First-principles data

Q: What does hybrid DFT (HSE06) give for Ti on Al's site next to Zn on Al's site in wurtzite AlN (P63mc) (charge +1, spin 1/2, about Cs symmetry, nucleus: N with 3 Al at 1.90 to 1.91 Å and 1 Zn at 2.21 Å, with the most spin)?
A: The ¹⁴N principal hyperfine coupling constant (smallest in magnitude) is -12.2 MHz, the ¹⁴N principal hyperfine coupling constant (middle by magnitude) is -12.2 MHz, the largest-magnitude principal value of the ¹⁴N hyperfine tensor is 75.2 MHz and the core polarisation term of the ¹⁴N isotropic HFCC is -29.1 MHz.

Task: estimate the hybrid DFT (HSE06) result for a pair made of a N-on-O antisite and B replacing Si in Si2N2O (disilicon dinitride oxide) (Cmc2_1) (charge -1, spin 1/2, about C1 symmetry, nucleus: N with 1 B at 1.60 Å and 2 Si at 1.71 Å, 2.52 Å from the atom with the most spin).
Answer: ¹⁴N principal hyperfine coupling constant (smallest in magnitude) 3.33 MHz, ¹⁴N principal hyperfine coupling constant (middle by magnitude) 3.52 MHz, largest-magnitude principal value of the ¹⁴N hyperfine tensor 9.81 MHz and core polarisation term of the ¹⁴N isotropic HFCC -1.90 MHz

Q: What does hybrid DFT (HSE06) give for a pair made of a F interstitial and Mn replacing Ga in wurtzite gallium nitride (charge +1, spin 1, about Cs symmetry, nucleus: N with 1 Mn at 1.91 Å and 3 Ga at 1.94 to 2.06 Å, 1.91 Å from the atom with the most spin) (remark: may be spin-contaminated)?
A: The ¹⁴N principal hyperfine coupling constant (smallest in magnitude) is 0.42 MHz, the ¹⁴N principal hyperfine coupling constant (middle by magnitude) is 1.43 MHz, the largest-magnitude principal value of the ¹⁴N hyperfine tensor is -15.1 MHz and the core polarisation term of the ¹⁴N isotropic HFCC is 6.08 MHz.